First-principles data

formula, case, theory, remark, thermodynamically stable charge state at EF = E_VBM of monoclinic HfO2 [e], stable charge state for a Fermi level at the conduction band bottom of monoclinic HfO2 [e]
an O vacancy with 2 La in place of 2 Hf beside it near the interface of monoclinic HfO2(001) on amorphous SiO2, 0.7 Å into the monoclinic HfO2 from interface 1, HSE06, one site in one model; shallow levels aren't counted, 2, -2